Simulation summary

r²SCAN predicts that Ga2IrPtSr (P4/nmm) has a closest Ir–Ga contact distance of 2.49 Å, a closest Pt–Ga contact distance of 2.54 Å and a closest Sr–Ir contact distance of 3.27 Å.